1. perovskite CaTiO3 with 1 La for Ca and 1 Al for Ti in 8 formula units, one quasi-random cell, stress-free: r2SCAN+rVV10 (remark: not checked against measurements) ΔEf w.r.t. 0.875 CaTiO3 + 0.125 LaAlO3 (both perovskite) 33.3 meV per formula unit